DFT results

Formula	Space group	Functional	Remark	Result
Ba₇Sb₃O₂	No. 139	DFT (r2SCAN)	-	rigidity modulus 19 GPa; elastic modulus 50 GPa
TlHoS2	R-3m	r2SCAN+rVV10	4f levels left out	computed band-gap energy 1.7 eV